Computed values

According to DFT (r2SCAN), the neutral point defect V_O in cubic Cu3Ta4O12 [Im-3, no. 204] (O-rich) has a defect formation enthalpy ΔH_f of 4.94 eV. According to DFT (r2SCAN), the neutral point defect Vac_O in monoclinic K16BiV15O48 [Pm, no. 6] (O-rich) has a defect formation enthalpy ΔH_f of -0.74 eV. At the r2SCAN+U level, the neutral point defect V_O in tetragonal Li2NiHfO4 [P4_122, no. 91] (O-rich) shows a defect formation enthalpy ΔH_f of 6.18 eV. At the r2SCAN+rVV10 level, a neutral Zn vacancy in zinc-blende ZnS [F-43m] (Zn-rich) shows a defect formation enthalpy ΔH_f of 4.62 eV. According to DFT (r2SCAN), the neutral point defect V_Cu in monoclinic CuAl2SnSiAs5 [Cm, no. 8] (Cu-rich) has a defect formation enthalpy ΔH_f of 0.65 eV. At the DFT (r2SCAN) level, the neutral point defect Vac_O in monoclinic Cu15V9O32 [C2/m, no. 12] (O-rich) shows a defect formation enthalpy ΔH_f of 3.42 eV. At the DFT (r2SCAN) level, a neutral Mg vacancy in Mg9PtSi10P20 [I-4] (Mg-rich) shows a defect formation enthalpy ΔH_f of 3.95 eV. According to DFT (r2SCAN), a neutral S vacancy in TlScHf2S6 [P-31m] (S-rich) has a defect formation enthalpy ΔH_f of 4.16 eV. According to DFT (r2SCAN), the neutral point defect V_C in orthorhombic ZrNb2C2 [Immm, no. 71] (C-rich) has a defect formation enthalpy ΔH_f of 2.68 eV. According to DFT (r2SCAN), the neutral point defect V_O in orthorhombic TiGe2O6 [Pmn2_1, no. 31] (O-rich) has a defect formation enthalpy ΔH_f of 4.82 eV. At the DFT (r2SCAN) level, the neutral point defect V_Ag in hexagonal BaAgP [P6_3/mmc, no. 194] (Ag-rich) shows a defect formation enthalpy ΔH_f of 0.24 eV. According to r2SCAN+rVV10, the neutral point defect V_Ag in hexagonal Cs2Rb11Ag2P5 [P6_3/mmc, no. 194] (Ag-rich) has a defect formation enthalpy ΔH_f of 1.21 eV.